Computed values

At the HSE06 level, HfTiRuZn intermetallic (space group I4/mmm, no. 139) shows a mean density of states in a window of roughly ±0.2 eV centred on EF of 0.234 states/eV per atom, a VRH shear modulus G of 84.71 GPa, a modulus of elasticity (Hill average) of 216.3 GPa, an elastic stiffness coefficient c11 of 300.4 GPa, an elastic stiffness coefficient c12 of 101.2 GPa and an elastic stiffness coefficient c13 of 115.3 GPa.